Simulation summary

[DD-r2SCANH] CsNiF3 (space group R3m), Mn substituting for Ni (site 1 of 2), 1 in 6: calculated largest eigenvalue gap in the neighborhood of the Fermi level = 7.791 eV, calculated energy of the lowest unoccupied state relative to the highest occupied state = 7.791 eV, total magnetization of the cell = 7 μB, largest local magnetic moment (spin contribution) = 4.473 μB
[r2SCAN+SOC] Sr3Mg2Cu2As4 (space group P-3m1), Ca replacing Mg (Ca(Mg)), 1 in 8: calculated largest eigenvalue gap in the neighborhood of the Fermi level = 0.620 eV, calculated energy of the lowest unoccupied state relative to the highest occupied state = 0.620 eV